Calculated properties

[r2SCAN] W10Ge10Si9 [I4/mmm, #139]: net magnetic moment μ = 0.0 Bohr magnetons per atom
[PET-MAD corrected by r2SCAN, by classical dynamics] monoclinic silver orthovanadate (remark: an upper limit): log Ag tracer diffusivity (or upper bound) in the defect-free crystal at 600 K = -8.19 log₁₀ of cm²/s, log₁₀ of the MD-simulated 600 K Ag ionic conductivity σ (defect-free lattice, DFT-corrected machine-learning potential, may be an upper limit) = -3.00 S/cm
[r2SCAN] CsHf11Bi3 [P-3m1, #164]: shear modulus G = 16 GPa, Young's modulus of elasticity = 42 GPa
[r2SCAN+U (on a learned potential's structures, which DFT didn't relax again where its forces were small, with any size correction from that potential's own relaxations)] lithium niobate-type magnesium titanate, ion: O, by: vacancy, directions: 1: migration energy for vacancy-mediated O diffusion along the most favorable pathway = 0.94 eV
[r2SCAN] Ta4Co3Au2 [I4/mmm, #139]: shear modulus G = 65 GPa, Young's modulus of elasticity = 176 GPa
[r2SCAN+rVV10] In4Sb3As [P-43m]: mass per unit volume = 5.66 g cm⁻³, E_hull (compound itself excluded from the hull) = 15 meV/atom, atomisation energy per atom = 2.98 eV/atom, total density of states (TDOS) at E_F = 0.00 per eV per atom
[r2SCAN] TlAgCd2Se4 [I-4, #82], neutral vacancy on the Tl sublattice (VTl): net magnetic moment of the vacancy supercell relative to the pristine supercell = 0.00 Bohr magnetons
[r2SCAN+rVV10] 2H-tantalum disulfide(0001) surface [P63/mmc, #194]: surface energy = 0.2 J m-2
[r2SCAN+U] Mo2SiO4 [Fddd, #70]: bulk modulus B_0 = 123 GPa
[r2SCAN] LaW2Si2C [P4/mmm, #123]: bulk modulus B_0 = 187 GPa
[r2SCAN] MoRe2As7(113) surface [Cmce, #64]: non-dissociative H2 adsorption energy with the r2SCAN functional = -0.49 eV
[DD-r2SCANH with spin-orbit coupling] Y2Mo3O12 (yttrium molybdate) [C2/c, #15]: bandgap difference (lowest direct − fundamental, DD-r2SCANH) = 0.05 eV
[r2SCAN] V5Ni2Rh [P-4m2]: atomic volume = 13 Å^3/atom
[r2SCAN+U] MnTi4SnO12 [Cmmm, #65]: enthalpy of formation = -2.8 eV/atom
[DD-r2SCANH with spin-orbit coupling] NaAcN2H2 [Cm, #8]: bandgap difference (lowest direct − fundamental, DD-r2SCANH) = 0.31 eV
[r2SCAN+rVV10] LiAl5Sb4Te2 [C2, #5]: atomic volume = 29 Å^3/atom
[the study of doping limits (r2SCAN, against HSE06's band edges)] CaO (calcium oxide) [P63/mmc, #194]: p-type doping limit relative to the valence band maximum = -0.02 eV, n-type Fermi-level pinning position below the conduction band edge = -0.11 eV
[r2SCAN] rock-salt tantalum carbide(100) surface [Fm-3m, #225]: WF = 3.6 eV [experimental value: TaC (Fm-3m): work function 3.8 eV]
[r2SCAN] Ti2CBi2 [R-3m, #166]: mass per unit volume = 8.50 g cm⁻³, E_hull (compound itself excluded from the hull) = 2 meV/atom, atomisation energy per atom = 4.85 eV/atom, total density of states (TDOS) at E_F = 0.48 per eV per atom
[r2SCAN] RuSbAs [P21/c], (001) surface (remark: on (001), with the saddle 0.55 eV below the gas): r2SCAN H2(g) dissociative chemisorption barrier = 0 eV
[r2SCAN] Co16OsPt15 [P4/mmm, #123]: mass per unit volume = 15.79 g cm⁻³, E_hull (compound itself excluded from the hull) = 42 meV/atom, atomisation energy per atom = 5.37 eV/atom, total density of states (TDOS) at E_F = 0.79 per eV per atom
[r2SCAN] Sc3HfN [P3m1, #156]: bulk modulus B_0 = 87 GPa
[r2SCAN+U ΔSCF, scaled to measurement] LaSi2N3Cl2 [R32, #155]: estimated energy of the first Ce³⁺ 4f–5d absorption band = 3.34 eV
[r2SCAN] ZrMnGe [P4/nmm, #129]: net magnetic moment μ = 1.2 Bohr magnetons per atom
[r2SCAN] MnFeNi4Rh2 [P4mm, #99] (remark: the magnetic order is undecided): site magnetic moment (max.) = 3.93 Bohr magnetons, magnetization = 0.88 T, absolute spin polarisation at the Fermi level = 61 %, energy gain of the FM state over the most stable alternative spin configuration = -2 meV per magnetic atom
[r2SCAN] CdPtO2(OH)2 [C2/m]: enthalpy of formation = -1.0 eV/atom
[r2SCAN] Aurivillius-phase SrBi2Ta2O9 [Cmc21], (011) surface: surface energy = 1.1 J m-2
[r2SCAN] K2(NO2)(NO3) [P1, #1]: atomic volume = 16 Å^3/atom
[r2SCAN+rVV10] Mg9Zn2O10(OH)F [R-3m], (0001) surface, against: CdTe: IE (semilocal DFT) = 7.26 eV, CBM depth below vacuum (semi-local functional) = 4.08 eV
[r2SCAN] Nb4InB6S2 [P-6m2]: net magnetic moment μ = 0.0 Bohr magnetons per atom
[r2SCAN] Ba4CaZnSe2O12 [R-3m], (10-17) surface: surface energy = 0.8 J m-2
[r2SCAN] Au3Ti8N6 [P63/mmc]: net magnetic moment μ = 0.0 Bohr magnetons per atom